Calculated properties

| compound | space group | case | theory | remark | result |
|---|---|---|---|---|---|
| NiAs-type aluminum phosphide | - | neutral Al on the P site, 72-atom cell | DFT (r2SCAN) | - | density of states N(E) averaged over approximately EF ± 0.4 eV 0.121 states/eV per atom |
| In1 N1 Ti3 | No. 12 | (010) surface plane, 8.3 Å film | DFT-PBEsol | - | work function Φ 3.86 eV |
| Pd1 V1 | No. 62 | (110) surface plane, 3.9 Å film | DFT-PBEsol | - | ⟨dNN⟩ 2.351 Å; slab thickness d between the centres of the outermost atoms 2.780 Å; separation of the closest pair of atoms 2.158 Å |
| FeNi2S4 | I41/amd | - | PBEsol+DMFT | - | highest long-lived on-site d-electron moment in the paramagnetic (PM) phase 0.465 μ_B; largest instantaneous d-shell magnetic moment 1.909 μ_B |
| Ag2 B1 S4 Sb1 | No. 31 | neutral B vacancy, 32-atom cell | hybrid DFT (HSE06) | - | calculated largest Eg near the Fermi energy 2.051 eV; calculated E_gap (HOMO-LUMO) 0.000 eV |
| C1 O1 Zr6 | No. 155 | neutral native C interstitial, 32-atom cell | DFT-PBEsol | - | density of states N(E) averaged over approximately EF ± 0.4 eV 0.828 states/eV per atom |
| LaPdIn4Ga2 | P4/mmm | neutral H interstitial, 32-atom cell | hybrid DFT (HSE06) | - | density of states N(E) averaged over approximately EF ± 0.4 eV 0.239 states/eV per atom |
| C1 Cr1 Na3 O7 Si1 | No. 11 | - | DFT-PBEsol | - | GH 33.45 GPa; Young's modulus (Voigt–Reuss–Hill average) 87.75 GPa; largest on-site spin moment 2.459 μ_B; polycrystalline Poisson's ratio ν (Hill average) 0.312; longitudinal sound speed in the polycrystalline material 6.340 km s⁻¹; transverse sound velocity vt of the polycrystalline aggregate 3.316 km s⁻¹ |
| Mo1 N2 Zn1 | No. 186 | (11-20) surface plane, 5.8 Å film | SG4 | doubtful: it includes the strain energy of another functional's geometry | surface formation energy 2.68 J m⁻² |
| Ga1 Ti3 Zn2 | No. 12 | Al dopant on a Ga site, 1 in 6 | PET-OMat-S (machine-learned potential) | - | ΔE_sub 0.23 eV |
| Pb8 S3 Se3 Te2 | No. 10 | - | DFT (r2SCAN) | - | onset energy of strong light absorption (abs. coeff. 10/μm) 1.586 eV; R(589 nm) 51.85 %; k at 589 nm 1.623; n(193 nm) 0.909; k at 193 nm 1.371 |
| Ag2 Sn1 | No. 139 | - | DFT (LDA) | doubtful | mean Fermi velocity ⟨vF⟩ 9.656 10⁵ m/s |